Compound; System; Theory; Remark; Bader charge of the reacting W atom at the transition state [e]; Bader charge of the reacting C atom at the transition state [e]; Bader charge of the reacting H atom at the transition state [e]
bare W(110) slab; "reaction Hf(NEtMe)4 → C12H31HfN4* + H* (by C-H scission; Hf(NEtMe)4 = tetrakis(ethylmethylamido)hafnium) at a full inhibitor layer of aniline (bound by aniline → C6H6N* + ½ H2; 2.7 per nm²), less one molecule per cell,, 1.48 nm² of surface per supercell"; r2SCAN+rVV10; an unconfirmed saddle; 0.22; 0.18; -0.19